Calculated properties

Task: estimate the GGA-PBEsol result for tetragonal osmium iridium cobalt silicide (Os4IrCoSi2) [P-4m2].
Answer: wavenumber of the lowest-lying optical phonon at the Brillouin zone centre (negative if imaginary) 47.14 1/cm

Q: What does PET-OMat-S (machine-learned potential) give for orthorhombic Pb2GeMgTe4 [Cmmm]?
A: The wavenumber of the lowest-lying optical phonon at the Brillouin zone centre (negative if imaginary) is -72.54 1/cm.

Q: What does GGA-PBEsol give for tetragonal Na2O8IBr [I-4m2]?
A: The wavenumber of the lowest-lying optical phonon at the Brillouin zone centre (negative if imaginary) is -98.49 1/cm, the mean high-frequency relative permittivity is 2.619 and the zero-frequency electronic refractive index (directional average) is 1.618.

Task: estimate the GGA-PBEsol result for orthorhombic Al2In2B3N7 [Imm2].
Answer: wavenumber of the lowest-lying optical phonon at the Brillouin zone centre (negative if imaginary) 67.08 1/cm, mean high-frequency relative permittivity 6.128 and zero-frequency electronic refractive index (directional average) 2.475